| compound | system | theory | remark | E_ads of the molecule (negative = bound) [eV] |
|---|---|---|---|---|
| bare TiN(100) | (cyclopentadienyl)tris(dimethylamido)zirconium adsorbed on a full inhibitor layer of aniline (bound by aniline → C6H6N* + ½ H2; 4.5 per nm²), less one molecule per cell,, 1.78 nm² cell | optB88-vdW//r2SCAN+rVV10 | not checked against measurements | -1.04 |
| bare W(110) | HfCl4 adsorbed on a full inhibitor layer of CF3C2H4SH (bound by CF3C2H4SH → C3H4SF3* + ½ H2; 6.1 per nm²), less one molecule per cell,, 1.48 nm² cell | rev-vdW-DF2//r2SCAN+rVV10 | not checked against measurements; the reference layer relaxed to a lower form | -0.30 |
| amorphous HfO2 with no terminating surface groups | MoF6 adsorbed, in-plane cell area 1.19 nm² | ωB97M-V//r2SCAN+rVV10 | not checked against measurements; a lower, reacted state exists; includes a rearrangement of the surface; one patch of a glass that a learned potential made | -3.12 |
| non-crystalline SiO2 with 4.1 surface OH groups per square nanometer | MoCl5 adsorbed on a full inhibitor layer of octylphosphonic acid (bound by OctPO3H2 + OH* → PC8H18O3* + H2O; 4.1 per nm²), less one molecule per cell,, in-plane cell area 1.45 nm² | optB88-vdW//r2SCAN+rVV10 | not checked against measurements; one patch of a glass that a learned potential made; the reference layer relaxed to a lower form; the slab has a lower form | -0.92 |
| bare ruthenium(0001) | tricarbonyl(trimethylenemethane)ruthenium adsorbed on a full inhibitor layer of butyltrihydroxysilane (bound by Si(nBu)(OH)3 → SiC4H11O3* + ½ H2; 5.1 per nm²), less one molecule per cell,, in-plane cell area 1.57 nm² | rev-vdW-DF2//r2SCAN+rVV10 | not checked against measurements; the reference layer relaxed to a lower form | -0.46 |